Calculated properties

Compound  Symmetry  Functional  Remark  Highest Γ-point phonon frequency [1/cm]
Sr2Cu3Al6  P-62m  PET-MAD-S 1.6 (machine-learned potential)  without LO-TO splitting  355
La2PdNiCu intermetallic  P21/m  r2SCAN  without LO-TO splitting  161
CdSn5Se6 (cadmium tin selenide)  C2/m  PET-OMat-S (machine-learned potential)  without LO-TO splitting  134
TiMnIrGe (titanium manganese iridium germanide)  F-43m  PET-OMat-S (machine-learned potential)  without LO-TO splitting  250
SrNi4In2 intermetallic  I4/mcm  PBEsol  without LO-TO splitting  279
Ni7Zn3  C2/m  PBEsol  without LO-TO splitting  288
TiCo6Sn6 intermetallic  P6/mmm  SevenNet-0 (machine-learned potential)  without LO-TO splitting  292
Ti4CoSn intermetallic  P4/mcc  PET-OMat-S (machine-learned potential)  without LO-TO splitting  290